First-principles data

Q: What does r²SCAN+rVV10 give for monoclinic Hf0.5Zr0.5O2, space group P21/c, doped with gallium (6.25% of cation sites) and containing 1.56% compensating oxygen vacancies (coherent with the (001) plane of the polar phase at 0% biaxial strain, in its own most stable orientation, one SQS supercell (Hf15Zr15Ga2O63))?
A: The effective coordination number of Ga is 5.2, the mean bond length of Ga is 1.993 Å, the effective coordination number of Hf is 6.6, the mean bond length of Hf is 2.124 Å, the effective coordination number of Zr is 6.6 and the mean bond length of Zr is 2.132 Å.